Simulation summary

According to HSE06, orthorhombic MgB$_4$ in Pnma has a calculated largest gap near E$_F$ of 0.712 eV and a calculated energy gap between occupied and unoccupied states of 0.712 eV.